Calculated properties

trigonal Na2Al2O7B2 (P-31c); r2SCAN; E above hull: 12 meV/atom; cohesive energy of the solid: 5.97 eV/atom; density: 2.53 g/cm^3; vs experiment: density 2.532 g/cm³ (trigonal, powder, calculated from X-ray cell, X-ray Rietveld refinement)
orthorhombic calcium bismuth tantalate (Cmc21), conduction-band electrons; r2SCAN with spin–orbit coupling; 300 K Seebeck coefficient when doped to 1e+18 carriers per cubic centimeter: -535 μV K⁻¹; 300 K Seebeck coefficient when doped to 1e+19 carriers per cubic centimeter: -338 μV K⁻¹; 300 K Seebeck coefficient when doped to 1e+20 carriers per cubic centimeter: -149 μV K⁻¹; 300 K Seebeck coefficient when doped to 1e+21 carriers per cubic centimeter: -56 μV K⁻¹
Ti2Ru3As2 (R3m), electrons; HSE06 with spin–orbit coupling; (S²σ/τ)_max at T = 300 K subject to abs(S) ≥ 100 μV/K: 16 ×10¹⁰ W/(m K² s)
tetragonal FeK3O2 (P41212); r2SCAN; phonon free energy Fph(50 K): 35 meV/atom; phonon free energy Fph(100 K): 30 meV/atom; phonon free energy Fph(200 K): 8 meV/atom; phonon free energy Fph(298 K): -24 meV/atom; phonon free energy Fph(600 K): -164 meV/atom; phonon free energy Fph(1000 K): -408 meV/atom
B2 CdYb; r2SCAN; average linear TEC at T = 100 K: 15.1 ppm/°C; average linear TEC at T = 200 K: 16.6 ppm/°C; average linear TEC at T = 300 K: 17.0 ppm/°C; average linear TEC at T = 400 K: 17.2 ppm/°C; average linear TEC at T = 500 K: 17.3 ppm/°C; average linear TEC at T = 700 K: 17.5 ppm/°C
trigonal diiron silicide (P-3m1); r2SCAN; pressure dependence ∂νi/∂P of the highest-frequency vibration: 2.8 cm-1/GPa; Grueneisen coefficient of the highest-lying vibrational mode: 1.75; minimum Grüneisen coefficient of vibrational modes with wavenumbers of at least 50 cm-1: 1.38; bulk modulus: 240 GPa
monoclinic SnAgAsTe3 (P21/m), p-type conduction; r2SCAN with spin–orbit coupling (remark: The undoped crystal's own electrons and holes change the coefficient by 10 μV/K or more up to 10¹⁹ per cm³ at 600 K and up to 10²⁰ at 900 K, and the second set's often at heavier doping and lower temperature too. Those values, of which some even have their sign reversed, hang on the gap, and on giving electrons and holes the same relaxation time. r2SCAN usually makes a gap too narrow. HSE06 gives these bands a gap of 0.54 eV); 300 K Seebeck coefficient when doped to 1e+18 carriers per cubic centimeter: 538 μV K⁻¹; 300 K Seebeck coefficient when doped to 1e+19 carriers per cubic centimeter: 345 μV K⁻¹; 300 K Seebeck coefficient when doped to 1e+20 carriers per cubic centimeter: 170 μV K⁻¹; 300 K Seebeck coefficient when doped to 1e+21 carriers per cubic centimeter: 25 μV K⁻¹
monoclinic SnAgLaTe3 (P21/m), conduction-band electrons; HSE06 with spin–orbit coupling; maximum S²σ/τ at 300 K: 9.2 ×10¹⁰ W/(m K² s); maximum S²σ/τ at 600 K: 21 ×10¹⁰ W/(m K² s); maximum S²σ/τ at 900 K: 29 ×10¹⁰ W/(m K² s)